Calculated properties

HSE06 run on 4H-SiC [P63mc], Al on Si's site next to Al on Si's site, 4H polytype, charge 0, spin 1, on the quasi-cubic site of Si and the quasi-cubic site of Si, about Cs symmetry, nucleus: Si with 4 C at 1.83 to 1.90 Å, 1.83 Å from the atom with the most spin (remark: the ground state is unsure; probably depends on the cell's size) finished: site spin magnetisation (Voronoi-cell integration) = 0.000 electrons, s-orbital spin population in the atom's PAW sphere = -0.003 electrons, p-orbital spin population in the atom's PAW sphere = -0.007 electrons, d-projected spin magnetization within the atom's PAW sphere = 0.010 electrons
PBEsol on HSE06 geometries run on o-HfO2 [#29], scandium-titanium pair (Sc_Hf–Ti_Hf), charge 0, spin 1/2, about C1 symmetry, nucleus: Hf with 7 O at 2.03 to 2.26 Å, 4.65 Å from the atom with the most spin (remark: a lower, rearranged state exists; the electron may be partly the host's own) finished: site spin magnetisation (Voronoi-cell integration) = 0.001 electrons
HSE06 run on diamond cubic Si [Fd-3m], In on Si's site next to interstitial Cr, charge 0, spin 5/2, about C3v symmetry, nucleus: Si with 4 Si at 2.32 to 2.42 Å and 1 Cr at 2.50 Å, 2.5 Å from the atom with the most spin, mean of 3 alike finished: site spin magnetisation (Voronoi-cell integration) = 0.087 electrons, s-orbital spin population in the atom's PAW sphere = -0.005 electrons, p-orbital spin population in the atom's PAW sphere = 0.014 electrons, d-projected spin magnetization within the atom's PAW sphere = 0.010 electrons